First-principles data

formula	method	remark	segregation energy from the same defect in bulk TaN (negative if bound) [eV]
diffusion of the N vacancy along the Σ7 (21-30) twin boundary in WC-type TaN	RPBE	not checked against measurements	-2.64